Task: estimate the PBEsol on r²SCAN geometries result for substitutional Sb on the W site in amorphous W64B20N16 (mean across local environments, one per site) (remark: not checked against measurements; a learned potential made the glass; other atoms move most in some hops; some hops don't start from their lowest state; some hops differ from the host atom's; only 2 sites gave a value; sites were chosen for an easy hop of the host's atom).
Answer: vacancy-assisted diffusion activation energy measured from the W self-diffusion value (difference of migration barriers, less the binding to the vacancy) -1.60 eV

Q: What does r²SCAN give for substitutional Ge on the W site in amorphous W39Si23N38 (mean across local environments, one per site) (remark: not checked against measurements; a learned potential made the glass; other atoms move most in some hops; some hops don't start from their lowest state; some hops end in hardly any well; some hops differ from the host atom's; sites were chosen for an easy hop of the host's atom)?
A: The vacancy-assisted diffusion activation energy measured from the W self-diffusion value (difference of migration barriers, less the binding to the vacancy) is -1.23 eV.